Crystal	Space group	System	Functional	Remark	Result
orthorhombic Ta4Si3Ge	Pmmm	at 10 GPa	PBEsol	-	D(E) averaged from about 0.2 eV below to about 0.2 eV above EF 0.402 states/eV per atom
Cu3Au-type Pt3Sn	-	-	MS2	-	D(E) averaged from about 0.2 eV below to about 0.2 eV above EF 0.306 states/eV per atom; average Fermi velocity 3.167 10⁵ m/s
rhombohedral Ga3Ge2	R-3m	-	rVV10	-	D(E) averaged from about 0.2 eV below to about 0.2 eV above EF 0.447 states/eV per atom
orthorhombic IrCo5	Amm2	at 3 GPa	PBEsol	-	D(E) averaged from about 0.2 eV below to about 0.2 eV above EF 1.106 states/eV per atom; spin polarisation in the vicinity of the Fermi level -21.23 %; largest atomic spin magnetic moment 1.810 μB
tetragonal Li5ScN2Te	P4/mmm	-	rSCAN	doubtful	D(E) averaged from about 0.2 eV below to about 0.2 eV above EF 0.044 states/eV per atom
monoclinic Hf2ZrTiN4	Cm	biaxially strained by +3% in the (001) plane	LDA	-	D(E) averaged from about 0.2 eV below to about 0.2 eV above EF 0.370 states/eV per atom; strain-induced change in total energy 33.15 meV atom⁻¹; average in-plane normal stress (+ tensile, − compressive) 15.90 GPa
L11 NiCu	-	-	LAK	doubtful	D(E) averaged from about 0.2 eV below to about 0.2 eV above EF 0.712 states/eV per atom; spin polarisation in the vicinity of the Fermi level -58.34 %; largest atomic spin magnetic moment 0.612 μB
cubic InS (indium monosulfide)	Fm-3m	using the InSe cell parameters	r2SCAN	-	D(E) averaged from about 0.2 eV below to about 0.2 eV above EF 0.525 states/eV per atom; average Fermi velocity 7.199 10⁵ m/s; elastic tensor component C11 19.74 GPa; elastic tensor component C12 44.72 GPa; elastic tensor component C44 20.54 GPa